cubic TiS2 (space group Fd-3m), +2% biaxial strain in the (110) plane | PBEsol | strain-induced change in total energy 4.564 meV per atom | average in-plane stress (tensile positive) 2.144 GPa